First-principles data

Formula & Space group & Case & Functional & Remark & Result \\
\hline
Zr5Ge3 & P63/mcm & substitutional Si on the Ge site, 1 of 12 replaced & PBEsol & - & density of electronic states g(E) within roughly 0.4 eV on either side of the Fermi level 0.537 states/eV per atom \\
Sr2Rh4CuSb3 & P-4m2 & neutral Kr interstitial, calculated in a cell of 30 atoms & HSE06 & - & density of electronic states g(E) within roughly 0.4 eV on either side of the Fermi level 0.485 states/eV per atom \\
TiNbCo4Al2 & P-4m2 & neutral Al-on-Ti antisite, 32-atom cell & TM & - & density of electronic states g(E) within roughly 0.4 eV on either side of the Fermi level 0.769 states/eV per atom \\
MgTi3C & Pm-3m & neutral C vacancy, calculated in a cell of 40 atoms & r2SCAN & - & density of electronic states g(E) within roughly 0.4 eV on either side of the Fermi level 0.709 states/eV per atom \\
Ru7Rh2Pt & P-6m2 & - & PBEsol & - & density of electronic states g(E) within roughly 0.4 eV on either side of the Fermi level 0.970 states/eV per atom; polycrystalline shear modulus in the Voigt-Reuss-Hill approximation 161.8 GPa; Hill Young's modulus EH 416.5 GPa; elastic stiffness coefficient c11 576.8 GPa; elastic stiffness coefficient c12 209.7 GPa; elastic stiffness coefficient c13 186.7 GPa \\
beta-W & - & substitutional Na atom (14-fold site), 1 of 32 replaced & r2SCAN & - & density of electronic states g(E) within roughly 0.4 eV on either side of the Fermi level 0.430 states/eV per atom \\
Ti3AuC & Pm-3m & neutral Ti vacancy, calculated in a cell of 40 atoms & HSE06 & - & density of electronic states g(E) within roughly 0.4 eV on either side of the Fermi level 0.323 states/eV per atom \\
TiVFeCo & F-43m & Sc substituting for Ti, 1 in 8 & r2SCAN & doubtful & density of electronic states g(E) within roughly 0.4 eV on either side of the Fermi level 0.769 states/eV per atom; spin polarization near the Fermi level 43.91 %; net spin magnetic moment per cell 12.76 Bohr magnetons; largest single-site spin moment (m_max) 1.741 Bohr magnetons \\
Sc2Ti2N3 & P-1 & substitutional O on the N site (next to 4 Sc and 2 Ti), 1 of 15 replaced & HSE06 & - & density of electronic states g(E) within roughly 0.4 eV on either side of the Fermi level 0.277 states/eV per atom \\
Ti2InN & P63/mmc & Pd substituting for In, 1 in 8 & HSE06 & - & density of electronic states g(E) within roughly 0.4 eV on either side of the Fermi level 0.376 states/eV per atom \\
Ti4Pd & I4/mmm & substitutional W on the Ti site (next to 1 Pd and 13 Ti), 1 of 20 replaced & HSE06 & - & density of electronic states g(E) within roughly 0.4 eV on either side of the Fermi level 0.649 states/eV per atom \\
HfFe2B2 & I4/mmm & neutral B vacancy, calculated in a cell of 40 atoms & vdW-DF2 & - & density of electronic states g(E) within roughly 0.4 eV on either side of the Fermi level 0.630 states/eV per atom; spin polarization near the Fermi level 6.91 %; net spin magnetic moment per cell 0.921 Bohr magnetons; largest single-site spin moment (m_max) 1.650 Bohr magnetons \\
HfNi4Si2 & P42/mnm & - & HSE06 & - & density of electronic states g(E) within roughly 0.4 eV on either side of the Fermi level 0.517 states/eV per atom \\
Mo5Si3 & C2/c & substitutional Hf on the Mo site (15-fold site), 1 of 20 replaced & PBEsol & - & density of electronic states g(E) within roughly 0.4 eV on either side of the Fermi level 0.603 states/eV per atom \\
La2PdNi4Sb3 & P-4m2 & neutral Sb vacancy (5-fold site), calculated in a cell of 30 atoms & HSE06 & - & density of electronic states g(E) within roughly 0.4 eV on either side of the Fermi level 0.444 states/eV per atom \\
Pt12Pd3Ga & P4/mmm & neutral Pt vacancy (site 3 of 5), 32-atom cell & r2SCAN & - & density of electronic states g(E) within roughly 0.4 eV on either side of the Fermi level 1.197 states/eV per atom \\
YScPd2 & Fm-3m & neutral Y antisite on the Sc site, calculated in a cell of 32 atoms & LDA & - & density of electronic states g(E) within roughly 0.4 eV on either side of the Fermi level 0.702 states/eV per atom \\
Au2InSn2Sb & R3m & neutral Sb vacancy, calculated in a cell of 24 atoms & vdW-DF-cx & - & density of electronic states g(E) within roughly 0.4 eV on either side of the Fermi level 0.422 states/eV per atom \\
ZrTiN2 & P4mm & substitutional Mo on the Zr site (site 4 of 4), Mo doping level: 12.5% & rMS-RPBEl & - & density of electronic states g(E) within roughly 0.4 eV on either side of the Fermi level 0.417 states/eV per atom \\
Mn2Co3Ni3 & P4mm & - & TASK & - & density of electronic states g(E) within roughly 0.4 eV on either side of the Fermi level 0.813 states/eV per atom; spin polarization near the Fermi level -65.91 %; largest single-site spin moment (m_max) 3.656 Bohr magnetons \\
Co2B & I4/mcm & substitutional Mn on the Co site, 1 of 16 replaced & PBEsol & - & density of electronic states g(E) within roughly 0.4 eV on either side of the Fermi level 1.031 states/eV per atom; spin polarization near the Fermi level -39.61 %; net spin magnetic moment per cell 15.29 Bohr magnetons; largest single-site spin moment (m_max) 2.027 Bohr magnetons \\
Ag15In4Bi & P4/mmm & - & mBEEF & doubtful & density of electronic states g(E) within roughly 0.4 eV on either side of the Fermi level 0.305 states/eV per atom \\
Ti2MnIr2CuGa2 & P-4m2 & substitutional Zn on the Ga site, 1 of 8 replaced & HSE12s & - & density of electronic states g(E) within roughly 0.4 eV on either side of the Fermi level 0.246 states/eV per atom \\
Ta5W2VC8 & Cm & neutral C vacancy (next to 2 Ta, 2 V and 2 W), calculated in a cell of 48 atoms & HSE06 & - & density of electronic states g(E) within roughly 0.4 eV on either side of the Fermi level 0.297 states/eV per atom \\
V2MoCr & Fm-3m & neutral V-on-Mo antisite, 32-atom cell & HSE06 & - & density of electronic states g(E) within roughly 0.4 eV on either side of the Fermi level 0.831 states/eV per atom \\
Ta3Te2 & I4/mmm & - & rev-vdW-DF2 & - & density of electronic states g(E) within roughly 0.4 eV on either side of the Fermi level 0.556 states/eV per atom \\
LaRh3Ga2 & P6/mmm & substitutional Sr on the La site, 1 of 6 replaced & r2SCAN & - & density of electronic states g(E) within roughly 0.4 eV on either side of the Fermi level 0.479 states/eV per atom \\
Mg2Rh5ZnB2 & P4/mbm & substitutional Cd on the Mg site, 1 of 8 replaced & AM05 & - & density of electronic states g(E) within roughly 0.4 eV on either side of the Fermi level 0.356 states/eV per atom \\
Ca2ZrPd9 & P4/mmm & neutral Zr interstitial, calculated in a cell of 24 atoms & optB88-vdW & doubtful: the cell, or its vacuum, may be too small for this result & density of electronic states g(E) within roughly 0.4 eV on either side of the Fermi level 0.432 states/eV per atom \\
HfZrAsP & P63mc & substitutional Cl on the P site, 1 of 8 replaced & r2SCAN & - & density of electronic states g(E) within roughly 0.4 eV on either side of the Fermi level 0.310 states/eV per atom \\
ScCoCuIn & F-43m & neutral In vacancy, calculated in a cell of 32 atoms & BEEF-vdW & - & density of electronic states g(E) within roughly 0.4 eV on either side of the Fermi level 0.727 states/eV per atom; spin polarization near the Fermi level -14.31 %; net spin magnetic moment per cell 4.851 Bohr magnetons; largest single-site spin moment (m_max) 0.702 Bohr magnetons \\
Sc2Cu2Zn3 & C2/m & - & HSE03 & - & density of electronic states g(E) within roughly 0.4 eV on either side of the Fermi level 0.483 states/eV per atom \\